Calculated properties

We ran r2SCAN+rVV10 on Ba3TiBi3 (Cmce) and found that its field gradient Vzz (Ti) is 2.58 ×10²¹ V/m², its field gradient's asymmetry (Ti) is 0.27, its quadrupole coupling size (Ti) is 15.4 MHz and its highest NQR line (Ti) is 3.28 MHz. We ran r2SCAN on TlCrAsO6 (C2) and found that its field gradient Vzz (Tl) is -7.15 ×10²¹ V/m², its field gradient's asymmetry (Tl) is 0.56, its field gradient Vzz (Cr) is -7.09 ×10²¹ V/m², its field gradient's asymmetry (Cr) is 0.02, its quadrupole coupling size (Cr) is 25.7 MHz and its highest NQR line (Cr) is 12.9 MHz. We ran r2SCAN on orthorhombic Li4SnS4 and found that its field gradient Vzz (Sn) is 4.51 ×10²¹ V/m² and its field gradient's asymmetry (Sn) is 0.17. When Fr2LiInAs2 (Ibam) is calculated with r2SCAN+rVV10, the field gradient Vzz (In) is -1.76 ×10²¹ V/m², the field gradient's asymmetry (In) is 0.38, the quadrupole coupling size (In) is 32.9 MHz, the highest NQR line (In) is 5.42 MHz, the field gradient Vzz (As) is -12.8 ×10²¹ V/m² and the field gradient's asymmetry (As) is 0.13.